First-principles data

| Compound | Symmetry | Case | Functional | EA [eV] |
|---|---|---|---|---|
| RhInO3 perovskite | - | (001) facet, film thickness 5.3 Å | DFT (r2SCAN) | 4.83 |
| RbMgAgTe2 | I-4m2 | (100) surface, 11.2 Å film | DFT (r2SCAN) | 2.76 |